Calculated properties

Crystal & Space group & Case & Method & Remark & Result \\
\hline
Pt3Cu4 & R3 & neutral interstitial B atom, supercell of 28 atoms, under platinum-rich conditions & mBEEF & doubtful: it includes the strain energy of another functional's geometry & formation energy 0.23 eV \\
ordered PbS0.25Se0.5Te0.25 & C2/m & - & DFT-r2SCAN & - & computed band gap E_g 0.79 eV \\
Pb8S5Se3 & P-1 & neutral Pb-on-Se antisite (site 2 of 2), 32-atom cell, from the pure elements & DFT-HSE06 & doubtful: it includes the strain energy of another functional's geometry & formation energy 3.46 eV \\
ordered Mg0.5Zn0.5Se0.125Te0.875 & Pmm2 & - & PET-OMat-S (machine-learned potential) & - & heat of formation -0.69 eV atom⁻¹ \\
Al2B4N5As & Cm & neutral Al vacancy (site 1 of 2), pure-element reservoirs, 24-atom supercell & vdW-DF & doubtful: it includes the strain energy of another functional's geometry & formation energy 3.63 eV \\
1T-PdTe2 & - & Si dopant on a Pd site, substitution level 1/9 & DFT-PBEsol & - & density of electronic states g(E) within roughly 0.4 eV on either side of the Fermi level 0.432 states/eV per atom \\
SrAs & Immm & (100) surface, 9.1 Å film & DFT-r2SCAN & - & computed minimum vertical band gap 0.795 eV \\
(100) Cd2ZnSeTe2 surface & Cmc21 & 19.8 Å thin film & sX-LDA & - & computed minimum vertical band gap 1.775 eV \\
FeBiO4 & I41md & (110) surface, 4.8 Å film & DFT-r2SCAN & - & ionization potential (IP) 6.05 eV \\
B4P2AsSb & P-4m2 & neutral P self-interstitial, supercell size: 32 atoms & DD-r2SCANH & - & computed maximum bandgap in the neighbourhood of the Fermi energy 0.672 eV; computed E_LUMO − E_HOMO 0.672 eV; net μ_spin per cell 1 μ_B; maximum local spin moment 0.139 μ_B \\
La8PdSn2 & C2/m & (001) surface, 19.3 Å film & DFT-HSE06 & doubtful: it includes the strain energy of another functional's geometry & surface energy 0.86 J/m2 \\
Ta3W2Ru & P4/mmm & - & DFT-HSE06 & - & density of electronic states g(E) within roughly 0.2 eV on either side of the Fermi level 0.379 states/eV per atom \\
Ba5La3S8 & R-3m & Se substituting for S (next to 4 Ba and 2 La), 1 in 16 & SG4 & doubtful: it includes the strain energy of another functional's geometry & substitution energy E_sub 0.26 eV \\
Zr3MoRu2Si3 & Cm & - & DFT-HSE06 & - & density of electronic states g(E) within roughly 0.4 eV on either side of the Fermi level 0.245 states/eV per atom \\
rock-salt ScSe & - & Cl dopant on a Se site, substitution level 1/16 & DFT-HSE06 & - & density of electronic states g(E) within roughly 0.4 eV on either side of the Fermi level 0.514 states/eV per atom \\
Cd4Al6O12S & I-43m & neutral Al-on-Cd antisite, supercell size: 46 atoms & DFT-HSE06 & - & computed maximum bandgap in the neighbourhood of the Fermi energy 3.812 eV; computed E_LUMO − E_HOMO 0.000 eV \\
Ta4MoS10 & R3m & - & DFT-r2SCAN & doubtful: it includes the strain energy of another functional's geometry & heat of formation -1.16 eV atom⁻¹ \\
Ti4IrCu & - & (110) thin film, roughly 8 angstroms thick & BEEF-vdW & - & work function 4.20 eV \\
(11-20) LaZnSi surface & P-6m2 & 10.4 Å thin film & PET-OMAD-S (machine-learned potential) & - & surface energy 1.08 J/m2 \\
Zr2MoB6 & P6/mmm & neutral B vacancy, supercell size: 27 atoms & DFT-HSE06 & - & density of electronic states g(E) within roughly 0.4 eV on either side of the Fermi level 0.235 states/eV per atom \\
CdRhF6 & R-3 & neutral Cd vacancy, 32-atom cell & DFT (LDA) & - & net μ_spin per cell 6 μ_B; maximum local spin moment 0.942 μ_B \\
TaW & P-1 & Mo dopant on a Ta site (site 3 of 4), substitution level 1/16 & DFT-r2SCAN & - & density of electronic states g(E) within roughly 0.4 eV on either side of the Fermi level 0.645 states/eV per atom \\
Pt3Si & C2/m & - & PBEsol+SOC & - & density of electronic states g(E) within roughly 0.4 eV on either side of the Fermi level 0.320 states/eV per atom \\
YSI & - & sheet & DFT-HSE06 & - & E_vac − E_CBM 3.51 eV \\
ordered In0.6Al0.4Sb & I-4m2 & neutral In vacancy (site 1 of 2), pure-element reservoirs, 30-atom supercell & DFT-r2SCAN & - & formation energy 2.83 eV \\
ScRh3B4 & P63/m & Y dopant on a Sc site, substitution level 1/4 & DFT (LDA) & - & density of electronic states g(E) within roughly 0.4 eV on either side of the Fermi level 0.191 states/eV per atom \\
Cu2CrSe4 & I-42m & neutral Cr-on-Cu antisite, 35-atom cell & DFT-r2SCAN & - & net μ_spin per cell 5 μ_B; maximum local spin moment 3.062 μ_B \\
Fe13Co3 & P4/mmm & - & BEEF-vdW & - & density of electronic states g(E) within roughly 0.4 eV on either side of the Fermi level 0.699 states/eV per atom; spin polarization near the Fermi level 6.79 %; maximum local spin moment 2.511 μ_B \\
ordered WS1.5Se0.5 & Cm & two-dimensional structure, 1-layer-thick film & PET-OMat-S+D3(BJ) (machine-learned potential) & - & cleaving energy 0.53 J/m2 \\
Pt4Ni3Ga & I4/mmm & (100) surface, 7.7 Å film & DFT-HSE06 & doubtful: the cells may be in different spin or electronic states, so their differences needn't come from the stated change & density of electronic states g(E) within roughly 0.2 eV on either side of the Fermi level 0.259 states/eV per atom; spin polarization near the Fermi level -33.88 %; maximum local spin moment 1.306 μ_B \\
delafossite CuAlO2 & R-3m & - & r2SCAN+rVV10 & - & computed maximum bandgap in the neighbourhood of the Fermi energy 2.229 eV; computed E_LUMO − E_HOMO 2.229 eV \\
CsAuTeSe2 & C2/c & neutral Te vacancy, pure-element reservoirs, 30-atom supercell & DFT-PBEsol & - & formation energy 0.48 eV \\